Computed values

- amorphous Ta₂O₅ with 4.7 OH/nm², bis(ethylcyclopentadienyl)ruthenium adsorbed on a full inhibitor layer of trimethoxy(propyl)silane (bound by Si(nPr)(OMe)3 + H* → SiC5H13O2* + CH4O; 1.6 per nm²), less one molecule per cell,, at a gas pressure of 10 Pa, in a 1.27 nm² simulation cell: transition-state theory on rev-vdW-DF2//r2SCAN+rVV10 (remark: not checked against measurements; one patch of a glass that a learned potential made; the slab has a lower form; with estimated vibrations) log10 of the equilibrium fractional coverage by the intact molecule, ignoring reactions (250 °C) -5.4